Computed values

crystal & symmetry & system & functional & remark & result \\
\hline
Sr$_3$Te$_2$Se & #164 & (10-11) face, top layer half a plane of Sr, then Te, Sr and Se, from the bulk band edges & hybrid DFT (HSE06) & - & VBM depth below vacuum 4.49 eV \\
Sn$_5$(BF$_4$)F$_9$ & #14 & substitutional indium impurity at the tin site, Wyckoff 4e, fractional coordinates (0.38, 0.16, 1.0), defect formation energy minimized over allowed chemical potentials & r2SCAN+rVV10 with HSE06 band edges & - & defect formation enthalpy with the Fermi energy at midgap 0.59 eV \\
MgCdTeSe & R3m & Mg vacancy & DD-RSH-CAM & further charges may be stable & trap level E$_t$ − E$_v$ (2-/2+) 0.50 eV; trap depth E$_c$ − E$_t$ (2-/2+) 1.85 eV \\
Ba$_2$LaTaO$_6$ & #12 & hydrogen interstitial & hybrid DFT (HSE06) & - & trap level E$_t$ − E$_v$ (1-/1+) 3.87 eV; trap depth E$_c$ − E$_t$ (1-/1+) 1.22 eV \\